DFT results

aqueous [Pb(OH)3]⁻, trigonal pyramidal, singlet
functional: B3LYP-D4/C-PCM with 12 explicit outer waters
mean Pb–OH bond distance: 2.302 angstrom
average number of solute–outer water hydrogen bonds with the solute as donor: 2
⟨nHB⟩ accepted from outer-shell waters: 5.5